Crystal	Symmetry	Case	Method	Remark	Result
Ge3Si	Cmcm	neutral Si-on-Ge antisite (next to 4 Ge), 32-atom cell, Ge-rich	rev-vdW-DF2	doubtful: it includes the strain energy of another functional's geometry	formation energy -0.2 eV
Pb4Se3Te(100) slab	P21/m	10.1 Å slab	HSE06	doubtful: the cells may differ in a second way, such as a distortion that only some of them made, so their differences needn't come from the stated change	ionization potential (IP) 4.9 eV
BaFe2B2O7	R32	substitutional sulfur impurity at the oxygen site (SO) (2-fold site), 1-in-28 replacement	r²SCAN	not the ground state	net spin magnetic moment per cell 40 Bohr magnetons; largest on-site spin moment 3.869 Bohr magnetons
Th4N2Bi2SO	C222	-	OFR2	-	electron band mass 0.28 m_e
Nb5WCN5	Cm	neutral missing nitrogen atom (VN) (site 2 of 5), supercell size: 36 atoms	PBEsol	-	density of states N(E) averaged over approximately E_F ± 0.4 eV 0.290 states/eV per atom
AlB2	-	thin film exposing the (11-20) face, around 8 angstroms thick, outermost aluminum swapped out for cadmium	r²SCAN	-	density of states N(E) averaged over approximately E_F ± 0.2 eV 0.208 states/eV per atom
PbBi2O6	P-31m	-	SCAN	-	mean atomic volume 16 Å3/atom
WPd2	Immm	-	PET-OMat-S (machine-learned potential)	-	Voigt–Reuss–Hill shear modulus 89.04 GPa; Young's modulus E in the Hill approximation 235.2 GPa; ν_VRH 0.321; longitudinal wave velocity of the polycrystalline aggregate 4.828 km s⁻¹; polycrystalline transverse sound velocity 2.479 km s⁻¹; Debye temperature from elastic constants 334.0 K
Ba2RuO2Se2(010) slab	C2/m	10.0 Å slab	HSE12s	-	total magnetic moment per atom 0.3 Bohr magnetons per atom
Sc4Ag2InAl(10-10) slab	R-3m	4.2 Å slab	r2SCAN+D3(BJ)-ATM	-	calculated energy gap 0.0 eV
B7P2As3Sb2	R3m	substitutional nitrogen impurity at the phosphorus site (NP) (site 1 of 2), 1-in-6 replacement	r²SCAN	-	a-axis lattice constant 3.411 angstrom; c 58.51 angstrom; average of the 4 shortest interatomic distances from the doping site 1.766 angstrom; atomic volume change ΔΩ/Ω_0 -2.065 %
YAgSSe	R-3m	Br substituting for S, 1 in 8	r²SCAN	-	a-axis lattice constant 4.398 angstrom; c 33.86 angstrom; average of the 4 shortest interatomic distances from the doping site 2.924 angstrom; atomic volume change ΔΩ/Ω_0 1.211 %
LaY3Si4	Cm	-	r²SCAN	-	average distance from La to its 6 nearest neighbors 3.098 angstrom
HfZr2N3	P-6m2	neutral missing hafnium atom (VHf), 48-atom supercell, referenced to the pure elements	HSE06	doubtful: it includes the strain energy of another functional's geometry	formation energy 4.3 eV
AlB2-type MnB2	-	substitutional arsenic impurity at the manganese site (AsMn), 1-in-8 replacement	r²SCAN	not the ground state	ΔE_sub 4.7 eV
Zn5SeTe4(010) slab	Cm	4.2 Å slab	HSE06	-	calculated E_g^dir 3.300 eV